Formula; Case; Method; Remark; Result
elementary step (CH3)2NNH2* → CH3N(CH2)NH2* + H* on F-covered Mo(110) with 10.7 preadsorbed F atoms per nm²; periodic surface cell of 1.12 square nanometres; rev-vdW-DF2; "this method missed its lab check on clean surfaces' barriers; the layer rearranges into a higher form than its reference, and a lower one may exist; the layer has a lower arrangement that the search missed; the barrier may be too high, as the path starts above the reactants' lowest state"; E_TS − E_IS, with the adsorbed reactant as initial state 0.77 eV
AbbA–CbbC-stacked antiparallel homobilayer of GaSe-type AlS; sites labeled bottom to top, uppercase for anions and lowercase for cations; HSE06-D3(BJ) on r2SCAN+rVV10 geometries; "not checked against measurements; sensitive to the layer spacing, which this method didn't relax"; energy vs. the AbbA BaaB stacking 2.30 meV per unit cell
MgAl2O4 in non-crystalline form; one triplet O2 molecule; transition-state theory on rev-vdW-DF2 on r2SCAN+rVV10 geometries; "not checked against measurements; a learned potential made the glass; the search can miss sites where the gas takes an electron or reacts; for the intact gas, which may also react with the glass; uncertain by an order of magnitude or more; a real film may be far more permeable; in some cells the gas is partly an ion, which semilocal DFT favours, or some of the gas's spin passes to the glass, or one of the path's saddles is unconfirmed, so the barrier may be too low, or a lower path may be missing, or what the saddle joins is unconfirmed, or another electronic state may be lower, or the top is approximate, as no saddle converged, or the gas reacts beyond the saddle, or the barrier is only a lower bound for its path"; "base-10 logarithm of the dilute-gas permeability P in mol/(m s Pa) at 25 °C, median across 5 cells -71.6; base-10 logarithm of the dilute-gas permeability P in mol/(m s Pa) at 200 °C, median across 5 cells -50.9; base-10 logarithm of the dilute-gas permeability P in mol/(m s Pa) at 400 °C, median across 5 cells -40.4"
TS for gas-phase protolytic ligand exchange between Ta(CH3)3Cl2 and CH3C(O)OH forming Ta(CH3C(O)O)(CH3)2Cl2 with release of CH4; on the singlet potential energy surface; ωB97X-D3(BJ); -; "abs(ν_imag) 787 1/cm; Hirshfeld group charge Q of the atoms originating from the first reactant -0.10 e"